Computed values

| formula | space group | theory | remark | E_f [eV per atom] |
|---|---|---|---|---|
| Sn5STe4 | R-3m | optB88-vdW | doubtful: it includes the strain energy of another functional's geometry | -0.4 |
| Sn6S2SeTe3 | C2/m | r²SCAN | - | -0.3 |
| TiMoNiCo5 intermetallic | Pmm2, orthorhombic | GGA-PBEsol | - | -0.2 |
| lead zinc selenide PbZn5Se6 | P3m1, trigonal | LDA | doubtful: it includes the strain energy of another functional's geometry | -0.5 |
| MgTlSbBr6 | P-31m, trigonal | GGA-PBEsol | doubtful: it relaxed to a cell whose proportions differ from the given one's by over 8% | -1.1 |
| calcium tungsten fluoride CaWF6 | Fm-3m, cubic | LDA | doubtful: it includes the strain energy of another functional's geometry | -3.0 |
| nickel palladium carbide NiPd5C2 | C2, monoclinic | r²SCAN+rVV10 | - | 0.2 |
| rubidium manganese telluride RbMnTe2 | I-4m2, tetragonal | LDA | - | -0.3 |